Computed values

Compound; Symmetry; System; Method; Result
tetragonal Y₃Ge₂ (310) surface; P4/mbm; -; DFT (r2SCAN); workfunction 3.36 eV
ScInTe2; R-3m; (10-14) surface; DFT (r2SCAN); workfunction 3.58 eV
monoclinic Ca₄Ti₄O₁₁; Pm; -; DFT (r2SCAN); volume per atom 11.8 A^3/atom
cubic Ta₃In; Pm-3n; -; DFT (r2SCAN); volume per atom 18.6 A^3/atom
trigonal In₃PS₃ (0001) surface; P3m1; -; r2SCAN+rVV10; specific surface energy 0.22 J/m²
CdSc2S4; Fd-3m; -; r2SCAN+rVV10; heat of formation -1.83 eV atom⁻¹
triclinic Cu₄O(AsO₄)₂; P-1; neutral V_O center, at the O-rich extreme; DFT (r2SCAN); defect formation energy 2.09 eV
C15 ScCo₂; -; neutral V_Sc center, at the Sc-rich extreme; DFT (r2SCAN); defect formation energy 2.30 eV
triclinic OsSb₁₆Si₁₆Te₄₇; P1; -; r2SCAN+rVV10; theoretical bandgap energy 0.00 eV
orthorhombic MgNi₅As₂; Immm; -; DFT (PBEsol); net spin moment 0.00 μ_B/atom
trigonal Bi₄SnTe₇; P-3m1; -; the study of doping limits (r2SCAN+rVV10, against HSE06's band edges); "n-type doping limit below the conduction band minimum 0.23 eV; lowest Fermi level attainable by p-type doping, referenced to the VBM 0.13 eV"
Ag8Cd15Al8WO32; I-4; -; DFT (r2SCAN); "ρ_calc 6.28 g/cm^3; energy above the convex hull of competing phases 191 meV/atom; cohesive energy per atom 4.22 eV atom⁻¹; total DOS at the Fermi energy 0.04 per eV per atom"